{"formula": "Hf(OMe)4 adsorbed on Co(0001), with a full layer of H in fcc hollows", "case": "molecular adsorption, coverage 1.19 nm⁻²", "xc": "r2SCAN+rVV10", "surface preparation energy (distortion to the adsorption geometry) [eV]": 0.01, "adsorbate preparation energy [eV]": 0.07, "interaction energy of the deformed adsorbate and surface [eV]": -0.79, "ΔE_c,nl on adsorption (nonlocal dispersion term) [eV]": -0.60}
{"formula": "dissociation step *CH3NH2 → *CH3 + *NH2 on the (111) facet of Cu", "xc": "rev-vdW-DF2", "C–N distance in the transition state, breaking bond [angstrom]": 2.14, "abs(ν_imag) at the TS, rigid slab [cm^-1]": 505, "net Bader charge on the adsorbate in the activated complex [e]": -0.18, "zero-point energy correction to the forward activation energy [eV]": -0.16}
{"formula": "polar orthorhombic (space group No. 29) ZrO2 co-substituted with La (6.25% of cation sites) and Ce (3.12% of cation sites) plus compensating O-site vacancies (1.56% of O sites)", "case": "zero pressure, single Zr29La2CeO63 SQS realization, uniform (no nucleation or domain walls) switching via Pbcm with through-plane O displacement past the cations", "xc": "DFT (r2SCAN)", "remark": "not checked against measurements", "polarization reversal barrier [meV per formula unit]": 131.8, "energy of the switched state relative to the initial state, with the dopant sites unchanged [meV per formula unit]": -1.1, "spontaneous polarization P_s (half the switched charge along c) [μC/cm²]": 69.4}
{"formula": "surface reaction SiN(ads) → N(ads) + Si(ads) on Mo(321)", "xc": "harmonic transition-state theory on rev-vdW-DF2", "remark": "this method missed its lab check on barriers; the barrier may be too low, as DFT didn't follow the whole path", "log10 k_f(200 °C) in s⁻¹": 8.9, "log10 k_f(300 °C) in s⁻¹": 9.6, "log10 k_f(400 °C) in s⁻¹": 10.1, "common logarithm of the rate constant of the back reaction in s⁻¹ per site, at 300 °C and unit coverages": 5.6}
{"formula": "elementary step CH3CH2CH3* + * → CH3CHCH3* + H* on tetragonal WSi2(112) with Si termination", "xc": "harmonic transition-state theory on rev-vdW-DF2", "remark": "this method missed its lab check on barriers", "log10 k_f(200 °C) in s⁻¹": -1.2, "log10 k_f(300 °C) in s⁻¹": 1.0, "log10 k_f(400 °C) in s⁻¹": 2.6, "common logarithm of the rate constant of the back reaction in s⁻¹ per site, at 300 °C and unit coverages": -6.0, "log10 of the reactive sticking probability at 300 °C": -11.4}
{"formula": "a-InGaZnO4 (cooling rate 3 K/ps)", "case": "Zn atom (bonded to 4 O; to 5 O without the defect; 3.33 Å from the defect) at an O vacancy holding two H (charge +2; as one H on metal and a hydroxyl; the missing O was bonded to 1 In, 1 Ga and 2 Zn; nearest metals Ga at 1.9 Å, Zn at 2.1 Å, Zn at 2.5 Å, In at 2.6 Å and Ga at 3.5 Å)", "xc": "HSE06 on r2SCAN geometries", "remark": "such values missed their lab check; a learned potential made the glass; includes a lasting rearrangement of the glass", "⁶⁷Zn quadrupole coupling constant (C_Q) [MHz]": 25.6}
{"formula": "m-phase ZrO2 (P21/c) with a germanium content of 6.25% of all cations", "case": "epitaxially strained to the (001) plane of the polar phase at 0% biaxial strain, in its own lowest-energy orientation, single Zr30Ge2O64 SQS", "xc": "r2SCAN+rVV10", "average QTAIM atomic charge of Ge [e]": 2.51, "average QTAIM atomic charge of Zr [e]": 2.68, "average QTAIM atomic charge of O [e]": -1.33}
{"formula": "zincblende Si0.5Ge0.5", "sg": "F-43m", "case": "Si vacancy neighboring an interstitial F atom, atomically ordered alloy, net magnetization 2 μB/cell (q = -1), 1 μB/cell (q = -2)", "xc": "HISS", "remark": "the same atoms are lower as another defect; the spin is unsure; such values missed their lab check", "lattice relaxation energy in charge state -1, starting from the relaxed structure of charge state -2 [eV]": 0.18, "Huang–Rhys factor on the q = -1 potential energy surface, starting from the q = -2 structure": 16, "effective vibrational quantum ħΩ at charge -1 along the generalized coordinate Q between charge states -1 and -2 [meV]": 12, "lattice relaxation energy in charge state -2, starting from the relaxed structure of charge state -1 [eV]": 0.24, "Huang–Rhys factor on the q = -2 potential energy surface, starting from the q = -1 structure": 19, "effective vibrational quantum ħΩ at charge -2 along the generalized coordinate Q between charge states -1 and -2 [meV]": 13}
{"formula": "amorphous SiO2 surface bearing 4.1 OH groups per nm²", "case": "reaction O-H* + HfCp2Cl2 → O-Hf(C5H5)2Cl* + HCl (HfCp2Cl2 = dichlorobis(cyclopentadienyl)hafnium) at a full inhibitor layer of bis(dimethylamino)dimethylsilane (bound by SiMe2(NMe2)2 + H* → SiC4H12N* + C2H7N; 2.1 per nm²), less one molecule per cell,, 1.45 nm² supercell", "xc": "optB88-vdW//r2SCAN+rVV10", "remark": "not checked against measurements; one patch of a glass that a learned potential made; the reference layer relaxed to a lower form; the slab has a lower form", "E_TS relative to the separated reactants [eV]": 0.08, "activation barrier from the adsorbed state [eV]": 1.20, "increase in TS energy caused by the inhibitor, relative to the uninhibited surface, each at its best site [eV]": 0.61, "reaction energy from the separated reactants to the adsorbed products [eV]": -0.43, "overall reaction energy, separated reactants to separated products [eV]": -0.20}
{"formula": "non-crystalline In-Ga oxide of metal composition In:Ga = 1:2", "case": "In atom (neighbours O at 2.08, 2.10, 2.13 and 2.20 Å; nearest metal Ga at 3.16 Å; 2.15 Å from the defect) at an O vacancy (charge +1; the missing O was bonded to 1 In and 2 Ga; nearest metals Ga at 1.7 Å, In at 2.1 Å, Ga at 2.5 Å, In at 3.1 Å and Ga at 3.6 Å)", "xc": "HSE06 on r2SCAN geometries", "remark": "a learned potential made the glass; this form is never the stable one in HSE06", "N_s↑ − N_s↓ in the atom's PAW sphere [electrons]": 0.053, "p-projected spin density integrated over the atomic PAW sphere [electrons]": 0.044, "atomic d spin population ρ_d within the PAW radius [electrons]": 0.010}
{"formula": "amorphous mixed oxide of indium, gallium and zinc in the atomic proportions 2:2:1", "case": "H atom (of a hydroxyl; nearest O at 0.973 and 2.29 Å; its O has In at 2.22 Å (which has 5 O), In at 2.28 Å (6 O), In at 2.42 Å (5 O)) at interstitial H (charge +1; as a hydroxyl; nearest metals In at 2.6 Å, In at 2.8 Å, In at 2.9 Å, In at 3.0 Å and Ga at 3.1 Å)", "xc": "HSE06 on r2SCAN geometries", "remark": "such values missed their lab check, which had only other elements; a learned potential made the glass", "quadrupolar coupling C_Q(²H) [MHz]": 0.277, "quadrupolar asymmetry": 0.03}
{"formula": "wz-GaN:Mg,Zr with 4.17% Mg and 4.17% Zr as percentages of all cation sites", "case": "zero external stress, single Ga44Mg2Zr2N48 SQS cell, lowest-lying free (unconstrained) switching path found, 48-f.u. cell", "xc": "DFT-LDA", "remark": "not checked against measurements", "polarization reversal barrier [meV per formula unit]": 114.4}